| compound | case | method | shortest bond from adsorbate O to surface Ir [Å] |
|---|---|---|---|
| atomic O on CH-precovered Ir(111) (3.9 CH/nm²) | slab cell with a surface area of 1.03 nm² | rev-vdW-DF2 | 2.06 |